Calculated properties

formula, theory, remark, reaction energy (each species adsorbed separately) [eV]
SiF3I_ads → SiF2I_ads + F_ads on silicon-terminated tetragonal WSi2(112), r2SCAN+rVV10//rev-vdW-DF2, not checked against measurements, -1.26